Relaxed structures from a DFT study of the aqueous cleavage of the B-N bond of B(OH)2-NHSiH3 (a cluster model of SiBN) by HF with H3O⁺; 3 further explicit waters, its parts already together

They can include metastable forms and fragments. Learned potentials proposed many of the starting structures.

An intermediate (1 B, 1 F, 16 H, 1 N, 6 O and 1 Si atoms, charge +1, singlet), relaxed in B3LYP-D4 in a continuum of water:
26
pbc="F F F"
O -1.531 0.918 -0.369
B -0.572 0.759 -1.436
O -0.797 1.676 -2.489
N 0.88 0.89 -0.776
Si 1.073 2.317 0.34
F -0.592 -2.514 -0.423
O 1.594 -1.486 0.726
O -1.722 -1.064 1.259
O 0.19 -0.775 2.941
O -0.572 -0.686 -2.008
H -2.393 1.221 -0.695
H -0.199 1.561 -3.242
H 1.141 0.024 -0.253
H 0.45 1.949 1.621
H 2.529 2.525 0.486
H 0.424 3.475 -0.3
H -1.32 -1.768 0.631
H 0.915 -2.058 0.296
H 1.568 0.94 -1.54
H 2.449 -1.922 0.591
H -1.705 -0.216 0.686
H -1.026 -0.933 2.007
H 0.201 -1.434 3.653
H 0.877 -1.067 2.292
H -0.586 -1.51 -1.33
H -1.275 -0.82 -2.667

An intermediate (1 B, 1 F, 16 H, 1 N, 6 O and 1 Si atoms, charge +1, singlet), relaxed in B3LYP-D4 in a continuum of water:
26
pbc="F F F"
O 0.564 -1.335 1.575
B -0.023 -0.058 1.525
O -0.453 0.474 2.766
N 0.893 1.04 0.801
Si 0.475 2.787 1.098
F 2.083 -2.154 -0.583
O 0.494 -1.598 -2.279
O -1.759 -2.264 -0.82
O 0.486 1.114 -2.104
O -1.306 -0.092 0.548
H 1.075 -1.605 0.787
H -0.784 -0.211 3.363
H 0.868 0.886 -0.226
H 1.257 3.567 0.117
H 0.871 3.114 2.479
H -0.974 2.925 0.868
H -0.366 -1.874 -1.883
H 1.411 -1.919 -1.347
H 1.866 0.863 1.084
H 0.463 -0.607 -2.298
H -1.664 -3.094 -0.325
H -2.639 -2.303 -1.23
H -0.362 1.534 -2.318
H 1.142 1.581 -2.646
H -1.491 -0.959 0.057
H -2.124 0.188 0.991
